Simulation summary

We ran PBEsol on Ge-site Al in K2Cu2GeS4 (No. 13) (substituted fraction x = 1/4) and found that its net spin magnetisation per cell is 0.999 μ_B and its largest on-site spin moment is 0.080 μ_B. When Fe substituting for Ni in ScNi4Cd (F-43m) (1 in 16) is calculated with r²SCAN, the a-axis length is 6.842 Å, the ⟨dNN⟩ (dopant site, 6-fold coordination) is 2.387 Å and the lattice volume change on a per-atom basis is 1.016 %. When SrScCuTe3 (No. 11) is calculated with PET-OMAD-S (machine-learned potential), the ΔEf is -1.1 eV per atom. We ran PBEsol on the (110) surface of Ti2MnIn (P4/mmm) (8.5 Å film) and found that its surface energy is 1.9 J/m^2.